Relaxed structures from a DFT study of these cases:
- a regular Si-Si bond with added NH near the interface of SiO2 on Si0.75Ge0.25(001) strained to Si
- a regular Si-Si bond near the interface of SiO2 on Si0.75Ge0.25(001) strained to Si

They can include metastable forms and reference structures, such as a clean host or a free molecule. Learned potentials proposed many of the starting structures, and made any amorphous part.

A periodic cell (Ge20H7NO69Si113), relaxed in r2SCAN:
210
Lattice="10.8886 0 0 0 10.8886 0 0.5327 0.1803 30.2467" pbc="T T T"
O 2.835 8.198 0.146
O 8.346 2.713 0.24
Si 4.419 4.12 0.623
Si 1.675 7.106 0.589
Si 3.954 9.32 0.626
Si 1.3 1.282 0.696
Si 7.269 1.568 0.75
Si 9.164 9.105 0.747
Si 9.458 3.782 0.834
Si 7.474 7.381 0.754
Si 2.835 5.421 1.838
Si 5.604 8.209 1.936
Si 2.85 0.048 1.956
Si 5.706 2.779 2.038
Si 8.344 5.53 1.963
Si 0.122 8.213 1.963
Si 8.316 10.858 2.088
Si 0.07 2.612 2.168
Si 4.243 1.41 3.307
Si 1.526 4.077 3.308
Si 4.23 6.781 3.252
Si 1.501 9.567 3.335
Si 7.024 4.156 3.388
Si 9.728 6.813 3.366
Si 6.879 9.556 3.398
Si 9.641 1.284 3.514
Si 2.903 8.186 4.644
Si 2.91 2.768 4.692
Ge 5.565 5.457 4.736
Si 8.33 8.197 4.7
Ge 5.54 0.034 4.774
Si 8.342 2.769 4.771
Ge 0.17 5.423 4.75
Ge 0.165 10.838 4.836
Ge 1.562 1.418 6.148
Si 4.222 4.081 6.14
Ge 1.567 6.85 6.117
Ge 6.982 6.849 6.137
Si 4.193 9.514 6.129
Ge 6.965 1.418 6.162
Si 9.692 4.076 6.171
Si 9.654 9.486 6.174
Si 0.171 2.761 7.55
Si 5.585 2.767 7.535
Si 8.341 5.446 7.524
Si 2.903 5.457 7.514
Si 0.15 8.165 7.528
Si 5.588 8.21 7.514
Si 2.89 10.89 7.524
Si 8.349 10.905 7.519
Si 4.23 1.397 8.87
Si 9.694 1.393 8.892
Si 1.54 4.123 8.898
Si 6.984 4.089 8.892
Si 4.245 6.827 8.875
Si 9.69 6.807 8.894
Si 1.52 9.531 8.873
Si 6.989 9.547 8.862
Si 2.91 2.778 10.242
Si 2.888 8.184 10.232
Si 8.342 8.185 10.231
Ge 5.622 10.928 10.229
Si 8.367 2.769 10.272
Ge 5.605 5.449 10.276
Ge 11.044 5.456 10.324
Ge 11.043 10.887 10.279
Si 4.276 9.518 11.564
Si 9.66 9.506 11.645
Ge 1.574 1.417 11.655
Ge 6.997 1.419 11.68
Si 4.227 4.099 11.679
Si 9.686 4.083 11.731
Ge 7.017 6.825 11.686
Ge 1.547 6.878 11.736
Si 3.016 10.901 12.929
Si 5.584 8.205 12.986
Si 8.309 10.831 13.014
Si 11.052 2.714 13.077
Si 5.627 2.819 13.065
Si 2.921 5.456 13.093
Si 8.377 5.481 13.134
Si 11.018 8.268 13.106
Si 4.44 1.253 14.334
Si 9.646 1.297 14.347
Si 1.591 9.697 14.302
Si 1.494 4.135 14.428
Si 4.248 6.918 14.402
Si 6.969 9.453 14.39
Si 6.947 4.176 14.492
Si 9.687 6.894 14.531
O 3.547 1.938 15.518
Si 0.361 0.237 15.694
Si 8.303 2.681 15.684
Si 2.781 8.246 15.697
Ge 5.685 10.814 15.819
Ge 11.052 5.473 15.856
Ge 5.678 5.705 15.887
Si 8.258 8.204 15.864
Si 2.776 3.196 16.165
N 10.806 9.913 16.868
Si 9.931 3.694 16.967
Si 7.247 1.167 17.125
Si 4.019 9.633 17.072
Si 4.061 4.753 17.25
Si 1.7 6.741 17.166
Si 0.531 1.943 17.33
Si 9.232 9.617 17.402
O 2.011 2.61 17.502
Ge 6.91 7.11 17.519
H 0.605 9.894 17.615
H 3.118 10.636 17.723
O 8.317 10.949 17.714
O 2.955 5.863 17.783
O 6.587 2.037 18.342
H 9.526 4.012 18.342
O 0.877 7.408 18.414
O 4.876 4.106 18.506
Si 5.337 8.547 18.637
O 10.999 1.19 18.716
O 9.461 8.794 18.809
Si 6.184 3.39 19.136
O 7.451 4.402 19.213
O 9.564 6.219 19.31
Si 10.438 7.591 19.323
Si 7.949 5.941 19.424
O 5.918 9.824 19.515
O 4.719 7.512 19.762
Si 10.815 1.188 20.314
O 5.773 2.996 20.629
O 9.239 1.139 20.736
O 10.951 8.032 20.794
O 0.612 2.528 20.873
O 0.602 10.699 20.88
O 7.659 6.313 20.99
Si 5.588 10.355 21.018
O 4.565 0.712 21.091
O 3.187 2.911 21.276
Si 4.5 7.614 21.37
Si 4.638 2.274 21.514
O 1.512 4.914 21.613
O 2.966 7.215 21.68
Si 10.871 9.409 21.651
O 6.972 10.855 21.662
Si 1.696 3.292 21.786
O 4.882 9.129 21.817
Si 8.532 0.238 21.893
O 9.306 9.707 21.956
O 5.433 6.6 22.206
Si 6.94 6.07 22.426
Si 2.248 6.034 22.523
O 6.94 4.504 22.861
O 5.146 2.49 23.039
O 0.779 9.193 23.035
O 8.697 1.007 23.297
O 1.407 2.794 23.294
O 3.39 5.221 23.332
O 1.263 6.677 23.625
O 7.611 6.929 23.625
Si 6.149 3.477 23.848
H 1.864 3.208 24.034
Si 0.61 8.05 24.169
O 9.945 7.761 24.407
O 7.147 2.558 24.724
Si 8.054 1.218 24.755
O 5.291 4.38 24.882
Si 3.865 5.124 24.863
Si 8.539 7.208 24.922
O 7.17 10.791 25.148
O 2.709 4.205 25.539
O 3.995 6.587 25.527
O 1.278 8.54 25.539
O 8.743 5.813 25.736
O 9.284 1.448 25.779
O 7.926 8.348 25.908
O 5.412 8.833 25.94
H 2.755 10.552 25.979
Si 6.862 9.547 26.149
O 0.739 2.69 26.404
Si 4.506 7.665 26.628
Si 2.093 9.416 26.629
Si 10.134 2.246 26.89
Si 2.019 3.57 26.851
O 9.345 3.626 27.235
Si 8.968 5.207 27.221
O 3.216 8.41 27.267
O 3.113 2.627 27.571
O 5.293 4.154 27.639
O 6.92 10.179 27.647
O 5.363 6.833 27.734
O 1.626 4.796 27.816
O 1.075 9.984 27.754
O 10.179 6.048 27.928
O 5.372 1.453 27.963
O 7.592 5.4 28.038
O 10.332 1.206 28.124
Si 4.569 2.827 28.242
Si 6.008 5.46 28.309
Si 6.161 0.243 28.713
Si 0.581 5.553 28.784
Si 11.021 10.782 28.796
O 9.924 9.753 29.413
O 1.387 6.757 29.504
O 5.112 10.21 29.534
H 7.727 7.329 29.565
O 7.235 0.949 29.688
O 4.427 3.127 29.831
O 10.928 4.476 29.851
O 5.761 5.383 29.917
H 2.351 2.414 29.958
O 0.98 0.347 30.093

A periodic cell (Ge20H7NO69Si113), relaxed in r2SCAN:
210
Lattice="10.8886 0 0 0 10.8886 0 0.5327 0.1803 30.2467" pbc="T T T"
O 2.833 8.2 0.15
O 8.345 2.711 0.25
Si 4.426 4.119 0.633
Si 1.674 7.105 0.595
Si 3.956 9.321 0.624
Si 1.298 1.29 0.707
Si 7.269 1.564 0.762
Si 9.456 3.782 0.843
Si 7.472 7.381 0.761
Si 9.164 9.105 0.751
Si 2.833 5.419 1.843
Si 5.6 8.208 1.942
Si 2.847 0.047 1.961
Si 8.339 5.529 1.972
Si 0.118 8.207 1.97
Si 5.704 2.774 2.052
Si 8.312 10.853 2.097
Si 0.065 2.612 2.181
Si 4.233 1.411 3.321
Si 1.52 4.078 3.318
Si 4.223 6.781 3.258
Si 1.495 9.562 3.338
Si 7.019 4.155 3.399
Si 9.72 6.812 3.378
Si 6.871 9.556 3.409
Si 9.633 1.282 3.522
Si 2.896 2.769 4.709
Ge 5.554 5.454 4.743
Si 2.892 8.181 4.652
Si 8.317 8.195 4.712
Ge 5.527 0.031 4.787
Si 8.332 2.763 4.782
Ge 0.16 5.419 4.762
Ge 0.152 10.828 4.838
Ge 1.556 6.847 6.129
Ge 6.964 6.846 6.146
Si 4.175 9.51 6.14
Ge 1.541 1.407 6.152
Ge 6.949 1.418 6.176
Si 4.21 4.088 6.156
Si 9.681 4.069 6.182
Si 9.639 9.486 6.187
Si 8.321 5.438 7.527
Si 2.89 5.462 7.538
Si 0.135 8.161 7.536
Si 5.566 8.204 7.527
Si 2.865 10.884 7.533
Si 8.327 10.9 7.536
Si 0.149 2.74 7.56
Si 5.567 2.768 7.55
Si 4.207 1.392 8.873
Si 9.657 1.389 8.921
Si 1.534 4.09 8.893
Si 6.964 4.094 8.907
Si 4.223 6.844 8.912
Si 9.671 6.796 8.89
Si 1.495 9.527 8.889
Si 6.96 9.541 8.876
Si 8.314 8.166 10.228
Ge 5.584 10.925 10.238
Si 2.901 2.761 10.267
Si 8.32 2.764 10.305
Ge 11.023 5.413 10.286
Ge 5.585 5.45 10.298
Si 2.868 8.216 10.278
Ge 11.011 10.874 10.297
Si 9.611 9.487 11.649
Si 4.236 9.583 11.637
Ge 1.545 1.4 11.67
Ge 6.913 1.427 11.711
Si 4.228 4.084 11.706
Si 9.67 4.08 11.729
Ge 1.524 6.814 11.686
Ge 6.991 6.834 11.711
Si 10.963 8.149 13.026
Si 5.56 8.232 13.006
Si 8.229 10.82 12.999
Si 2.97 10.963 13.046
Si 11.037 2.715 13.072
Si 2.91 5.444 13.082
Si 8.354 5.458 13.133
Si 5.562 2.804 13.168
Si 1.571 9.496 14.188
Si 9.599 1.27 14.285
Si 1.542 4.079 14.424
Si 4.269 6.886 14.395
Si 6.864 9.533 14.439
Si 6.993 4.133 14.535
Si 9.649 6.861 14.532
Si 4.197 1.47 14.571
Si 11.149 10.861 15.459
Si 8.367 2.618 15.75
Si 2.787 8.18 15.687
Ge 11.057 5.427 15.828
Si 8.22 8.234 15.848
Ge 5.746 5.715 15.874
Ge 5.555 10.92 15.9
Si 3.011 3.019 15.969
O 1.172 1.155 16.137
N 10.754 9.949 16.854
Si 10.046 3.638 17.013
Si 4.135 4.666 17.133
Si 1.723 6.649 17.132
Si 3.961 9.591 17.099
Si 7.242 1.138 17.19
Si 0.831 2.087 17.442
Si 9.214 9.586 17.417
O 2.329 2.724 17.509
Ge 6.926 7.119 17.526
H 0.6 10.013 17.55
O 2.961 5.704 17.674
H 3.033 10.518 17.817
O 8.273 10.886 17.772
O 6.649 2.011 18.433
H 9.594 3.977 18.37
O 4.92 4.052 18.426
O 0.933 7.328 18.399
Si 5.327 8.519 18.629
O 0.393 1.212 18.74
O 9.518 8.759 18.803
Si 6.212 3.4 19.136
O 7.48 4.415 19.186
O 9.601 6.198 19.311
Si 10.499 7.555 19.309
Si 7.983 5.948 19.419
O 5.904 9.819 19.473
O 4.731 7.495 19.776
Si 10.938 1.171 20.322
O 5.777 3.082 20.641
O 9.343 1.096 20.668
O 11.025 8.012 20.772
O 0.649 2.524 20.94
O 0.698 10.673 20.892
O 7.687 6.314 20.986
Si 5.633 10.363 20.979
O 4.639 0.742 21.067
O 3.216 2.902 21.316
Si 4.536 7.628 21.385
Si 4.683 2.296 21.521
O 1.558 4.92 21.643
Si 10.941 9.381 21.642
O 7.048 10.838 21.571
O 3.006 7.229 21.722
Si 8.602 0.222 21.833
Si 1.737 3.3 21.838
O 4.926 9.151 21.802
O 9.375 9.692 21.929
O 5.476 6.625 22.225
Si 6.98 6.084 22.429
Si 2.299 6.035 22.555
O 6.98 4.521 22.874
O 5.206 2.487 23.043
O 0.824 9.161 23.038
O 8.727 1 23.239
O 1.45 2.817 23.35
O 3.447 5.214 23.349
O 7.665 6.947 23.617
O 1.318 6.662 23.668
Si 6.202 3.479 23.854
H 1.909 3.236 24.085
Si 0.656 8.039 24.192
O 9.995 7.745 24.441
Si 8.111 1.207 24.713
O 7.213 2.555 24.708
O 5.338 4.362 24.901
Si 3.917 5.118 24.883
Si 8.574 7.207 24.931
O 7.225 10.786 25.127
O 4.051 6.584 25.538
O 2.752 4.213 25.563
O 1.324 8.556 25.551
O 9.354 1.434 25.723
O 8.742 5.804 25.74
O 7.964 8.351 25.913
O 5.45 8.838 25.94
H 2.793 10.567 26.023
Si 6.901 9.555 26.143
O 0.771 2.695 26.404
Si 4.553 7.668 26.637
Si 2.134 9.419 26.654
Si 10.165 2.233 26.864
Si 2.047 3.57 26.865
O 9.357 3.602 27.211
Si 8.981 5.184 27.217
O 3.26 8.408 27.277
O 3.131 2.616 27.585
O 6.946 10.195 27.638
O 5.299 4.16 27.651
O 5.411 6.839 27.745
O 1.652 4.787 27.84
O 1.107 9.966 27.782
O 10.198 6.025 27.915
O 5.392 1.455 27.969
O 10.346 1.185 28.094
O 7.615 5.369 28.054
Si 4.586 2.825 28.253
Si 6.032 5.455 28.323
Si 6.176 0.24 28.715
Si 0.591 5.544 28.791
Si 11.033 10.776 28.798
O 9.932 9.753 29.417
O 1.384 6.757 29.509
O 5.126 10.199 29.528
H 7.725 7.327 29.572
O 7.242 0.941 29.7
O 4.442 3.123 29.842
O 10.925 4.475 29.859
O 5.775 5.38 29.93
H 2.355 2.427 29.977
O 0.974 0.364 30.097

A periodic cell (Ge20H7NO69Si113), relaxed in HSE06:
210
Lattice="10.8886 0 0 0 10.8886 0 0.5327 0.1803 30.2467" pbc="T T T"
O 2.835 8.196 0.174
O 8.337 2.716 0.275
Si 4.427 4.13 0.637
Si 1.678 7.102 0.61
Si 3.955 9.318 0.643
Si 1.296 1.281 0.714
Si 7.263 1.567 0.773
Si 7.477 7.384 0.786
Si 9.169 9.111 0.765
Si 9.45 3.782 0.862
Si 2.839 5.424 1.857
Si 2.837 0.038 1.974
Si 8.336 5.529 1.992
Si 0.117 8.204 1.979
Si 5.6 8.208 1.956
Si 5.695 2.775 2.055
Si 8.308 10.856 2.105
Si 0.065 2.607 2.186
Si 4.224 1.411 3.323
Si 1.521 4.076 3.319
Si 4.222 6.785 3.269
Si 1.49 9.556 3.349
Si 7.011 4.153 3.405
Si 9.717 6.814 3.387
Si 6.87 9.557 3.414
Si 9.628 1.284 3.527
Si 2.893 2.77 4.711
Ge 5.549 5.454 4.749
Si 2.89 8.181 4.658
Si 8.315 8.197 4.714
Ge 5.522 0.034 4.787
Si 8.327 2.765 4.783
Ge 0.16 5.417 4.762
Ge 0.146 10.827 4.842
Ge 1.552 6.845 6.131
Ge 6.961 6.848 6.147
Si 4.17 9.512 6.141
Ge 1.535 1.408 6.152
Ge 6.944 1.42 6.176
Si 4.204 4.088 6.158
Si 9.676 4.069 6.18
Si 9.632 9.486 6.189
Si 5.562 2.77 7.547
Si 8.319 5.438 7.523
Si 2.886 5.462 7.538
Si 5.56 8.207 7.525
Si 11.018 8.161 7.532
Si 2.861 10.884 7.53
Si 8.321 10.901 7.534
Si 0.142 2.742 7.558
Si 4.2 1.395 8.866
Si 9.65 1.392 8.914
Si 1.528 4.091 8.888
Si 6.96 4.095 8.9
Si 4.216 6.847 8.906
Si 9.665 6.798 8.883
Si 1.49 9.527 8.881
Si 6.955 9.542 8.871
Si 8.308 8.168 10.218
Ge 5.579 10.928 10.23
Si 2.895 2.762 10.257
Si 8.313 2.766 10.295
Ge 11.018 5.418 10.277
Ge 5.58 5.452 10.286
Si 2.862 8.218 10.269
Ge 11.004 10.876 10.284
Si 9.604 9.489 11.635
Si 4.227 9.585 11.625
Ge 1.539 1.4 11.657
Ge 6.905 1.431 11.704
Si 4.222 4.086 11.692
Si 9.662 4.083 11.715
Ge 1.518 6.819 11.68
Ge 6.984 6.837 11.699
Si 5.55 8.236 12.99
Si 10.956 8.159 13.014
Si 8.223 10.818 12.984
Si 2.964 10.964 13.033
Si 11.028 2.718 13.051
Si 2.907 5.445 13.067
Si 8.346 5.459 13.116
Si 5.551 2.809 13.155
Si 1.565 9.502 14.181
Si 9.593 1.274 14.261
Si 1.533 4.078 14.398
Si 4.262 6.889 14.377
Si 6.854 9.535 14.42
Si 6.984 4.137 14.515
Si 9.636 6.867 14.508
Si 4.185 1.472 14.554
Si 11.143 10.878 15.442
Si 8.359 2.62 15.719
Si 2.784 8.18 15.671
Ge 11.05 5.432 15.791
Si 8.206 8.234 15.826
Si 2.989 3.017 15.947
Ge 5.741 5.723 15.856
Ge 5.545 10.921 15.879
O 1.158 1.175 16.121
N 10.741 9.972 16.834
Si 10.032 3.651 16.976
Si 4.122 4.664 17.104
Si 1.715 6.645 17.104
Si 3.958 9.588 17.084
Si 7.234 1.144 17.162
Si 0.814 2.107 17.425
Si 9.202 9.594 17.383
O 2.313 2.736 17.486
Ge 6.919 7.123 17.517
H 0.581 10.031 17.534
O 2.951 5.702 17.642
O 8.257 10.886 17.739
H 3.026 10.513 17.795
H 9.566 4.009 18.322
O 6.649 2.026 18.4
O 4.917 4.052 18.389
O 0.914 7.317 18.365
Si 5.319 8.526 18.624
O 0.371 1.248 18.729
O 9.502 8.747 18.755
Si 6.202 3.405 19.11
O 7.467 4.421 19.175
O 9.592 6.204 19.311
Si 10.488 7.56 19.278
Si 7.976 5.948 19.416
O 5.886 9.829 19.462
O 4.732 7.508 19.777
Si 10.926 1.202 20.312
O 5.754 3.083 20.609
O 9.336 1.13 20.675
O 11.024 8.047 20.726
O 0.644 2.551 20.926
O 0.686 10.704 20.872
O 7.684 6.304 20.983
Si 5.624 10.376 20.966
O 4.626 0.748 21.056
O 3.205 2.908 21.315
Si 4.542 7.643 21.384
Si 4.671 2.302 21.502
O 7.041 10.855 21.545
O 1.561 4.935 21.648
Si 10.929 9.404 21.606
O 3.016 7.238 21.72
Si 8.592 0.236 21.82
Si 1.73 3.316 21.833
O 4.925 9.167 21.796
O 9.363 9.707 21.887
O 5.49 6.655 22.23
Si 6.986 6.093 22.431
Si 2.298 6.055 22.555
O 6.96 4.533 22.879
O 5.203 2.492 23.018
O 0.801 9.18 23.005
O 8.711 0.981 23.241
O 1.433 2.828 23.339
O 3.436 5.238 23.361
O 1.308 6.695 23.65
O 7.693 6.941 23.614
Si 6.185 3.479 23.844
H 1.881 3.245 24.079
Si 0.653 8.074 24.172
O 10 7.779 24.457
Si 8.098 1.21 24.71
O 7.198 2.553 24.688
O 5.31 4.339 24.898
Si 3.904 5.118 24.889
Si 8.584 7.224 24.934
O 7.214 10.798 25.146
O 1.345 8.61 25.509
O 2.729 4.227 25.567
O 4.062 6.576 25.55
O 9.342 1.457 25.712
O 8.764 5.83 25.751
O 7.953 8.364 25.905
O 5.445 8.837 25.956
H 2.811 10.596 26.062
Si 6.891 9.562 26.153
O 0.768 2.693 26.413
Si 4.547 7.666 26.645
Si 2.135 9.435 26.65
Si 10.157 2.238 26.859
Si 2.038 3.575 26.87
O 9.36 3.613 27.208
Si 8.986 5.195 27.223
O 3.246 8.404 27.266
O 3.134 2.633 27.584
O 6.927 10.2 27.649
O 5.314 4.157 27.661
O 5.398 6.837 27.757
O 1.089 9.959 27.771
O 1.635 4.778 27.853
O 10.196 6.025 27.938
O 5.377 1.458 27.998
O 7.614 5.383 28.047
O 10.331 1.175 28.077
Si 4.582 2.836 28.263
Si 6.034 5.458 28.328
Si 6.168 0.244 28.732
Si 0.587 5.54 28.811
Si 11.027 10.777 28.791
O 9.937 9.758 29.434
O 1.393 6.741 29.53
H 7.734 7.321 29.599
O 5.129 10.203 29.556
O 7.236 0.946 29.712
O 4.425 3.149 29.844
O 10.918 4.481 29.882
O 5.784 5.381 29.934
H 2.387 2.421 30.008
O 0.978 0.381 30.074
